Simulation summary

At the BEEF-vdW level, IrCdRbI2Br2Cl2 (space group P1) shows a ΔH_mix relative to RbCdIrBr4Cl2 (C2) and RbCdIrI4Cl2 (C2) of -5.000 meV atom⁻¹.